Calculated properties

Within rSCAN, Be2TeS in P-4m2 is found to have an energy of mixing from BeTe and BeS in the F-43m structure of 109.0 meV/atom.
Within AM05, cubic Be₄Te₃S in P-43m (remark: doubtful: it includes the strain energy of another functional's geometry) is found to have an energy of mixing from BeTe and BeS in the F-43m structure of 66.17 meV/atom.